DFT results

Within HSE06-D3//r2SCAN+rVV10, atomic O adsorbed on α-cristobalite SiO2(101) with 4.9 NH2 per nm² (θ = 0.61 nm⁻²) (remark: not checked against measurements; the surface is metastable, as it has a lower form; at best metastable, as a reacted form is lower in r2SCAN+rVV10) is found to have a ΔE_ads (negative means binding) of -1.94 eV and an adsorption energy referenced to half a gas-phase O₂ molecule of 0.77 eV.